{"compound": "Al2O3 on (110)-oriented In0.5Ga0.5As", "system": "As atom (bonded to 2 Ga at 2.44 to 2.47 Å and 1 In at 2.63 Å; 1.6 Å from the defect's centre; 0.6 Å into the In0.5Ga0.5As from the interface) at an As dangling bond (backed by two Ga and one In) with added F (charge -2; 1.7 Å into the In0.5Ga0.5As from the interface) in a stack", "method": "HSE06 ΔSCF", "remark": "atoms' shifts narrowly missed their lab check; one small model of the interface; the alloy is an ordered stand-in; the passivant doesn't stay bonded at the defect; the defect has rebonded away from its first site", "ΔBE(As 3d) vs. the interior average of defect-free In0.5Ga0.5As [eV]": -0.87}
{"compound": "4H-SiC", "system": "As-F pair (As_Si–F_C), 4H polytype, charge +2, on the C site with 4 Si at 1.89 Å and the Si site with 4 C at 1.89 to 1.90 Å, atom: As with 3 C at 1.95 to 1.98 Å, part of the defect", "method": "HSE06 ΔSCF on r²SCAN geometries", "remark": "such values missed their lab check", "As 3d core-level binding energy shift relative to substitutional As on the Si site in charge state +1 [eV]": -1.16}
{"compound": "zinc-blende GaAs", "space_group": "F-43m", "system": "Mg on Ga's site next to O on As's site, charge -2, atom: As with 3 Ga at 2.42 to 2.44 Å and 1 Mg at 2.69 Å, 2.7 Å from the defect", "method": "r²SCAN ΔSCF", "remark": "such values missed their lab check; one k-point can split like atoms by about 0.3 eV", "As 3d core-electron binding energy shift (ΔCEBE) relative to the pristine lattice [eV]": -0.88, "initial-state component of the arsenic 3d XPS chemical shift, referenced to the defect-free host [eV]": -0.91, "core-hole screening component of the arsenic 3d XPS chemical shift vs. the defect-free crystal [eV]": 0.03}
{"compound": "cubic BAs", "space_group": "F-43m, cubic", "system": "As-Si pair (As_B–Si_B), charge -1, atom: As with 3 B at 2.04 to 2.06 Å and 1 As at 2.72 Å, bonded to the defect's own As", "method": "HSE06 ΔSCF on r²SCAN geometries", "remark": "such values missed their lab check; one k-point can split like atoms by about 0.3 eV", "As 3d core-electron binding energy shift (ΔCEBE) relative to the pristine lattice [eV]": -1.51}
{"compound": "diamond-cubic Ge", "space_group": "Fd-3m, cubic", "system": "As-In pair (As_Ge–In_Ge), at the measured lattice, charge 0, atom: As with 3 Ge at 2.46 Å and 1 In at 2.62 Å, part of the defect", "method": "HSE06 ΔSCF on r²SCAN geometries", "remark": "such values missed their lab check; one k-point can split like atoms by about 0.3 eV", "As 3d core-level binding energy shift relative to substitutional As on the Ge site in charge state +1 [eV]": -0.57}